CeRuAsO (100) surface [P4/nmm, No. 129], film 4.1 angstroms in thickness; r2SCAN+SOC; net magnetization 0.26 Bohr magnetons per atom
MnFe2Ge, thin (110)-oriented layer, thickness: approx. 8 Å; DFT-r2SCAN; net magnetization 2.02 Bohr magnetons per atom
CeRuSiH (100) surface [P4/nmm, No. 129], film 8.3 angstroms in thickness; DFT-PBEsol; net magnetization 0.09 Bohr magnetons per atom
La3Co3Bi (0001) surface [P63/m, No. 176], film 8.5 angstroms in thickness; DFT-PBEsol; net magnetization 0.00 Bohr magnetons per atom
NaTl2CrCl6 (11-20) surface [P-3m1, No. 164], film 10.3 angstroms in thickness; HISS; net magnetization 0.30 Bohr magnetons per atom
Co2PdNi5 (11-20) surface [R3m, No. 160], film 3.8 angstroms in thickness; DFT-r2SCAN; net magnetization 1.10 Bohr magnetons per atom
Eu2PBr [R-3m, No. 166]; DFT-r2SCAN; net magnetization 3.50 Bohr magnetons per atom
Hf3TiCr2Ir2 [I4mm, No. 107]; DFT-r2SCAN (remark: doubtful); net magnetization 0.23 Bohr magnetons per atom
TiCo4Ge6 (100) surface [I-42m, No. 121], film 9.1 angstroms in thickness; DFT (LDA); net magnetization 0.15 Bohr magnetons per atom
Ir3Co4 [I4/mmm, No. 139]; DFT-r2SCAN; net magnetization 1.29 Bohr magnetons per atom
SrZn2, thin (10-11)-oriented layer, thickness ≈ 14 Å, Eu substituted for the outermost Sr; DFT-r2SCAN; net magnetization 1.02 Bohr magnetons per atom
CeCoGe [P4/nmm]; BEEF-vdW; net magnetization 0.43 Bohr magnetons per atom